Computed values

Task: estimate the r2SCAN result for a Ga atom (bonded to 4 O; 2.42 Å from the defect) at interstitial H (charge +1; as a hydroxyl; nearest metals Ga at 2.4 Å, Ga at 2.5 Å, Ga at 2.5 Å, Ga at 2.6 Å and Zn at 2.8 Å) in amorphous InGaZnO4 of low density (5.24 g/cm³) (remark: such values missed their lab check; a learned potential made the glass).
Answer: C_Q(⁷¹Ga) -10.0 MHz and asymmetry ηQ of the quadrupole coupling tensor 0.77